Simulation summary

CsCl-type nitinol / r2SCAN (remark: doubtful) / ΔE relative to P4/nmm -52.88 meV atom⁻¹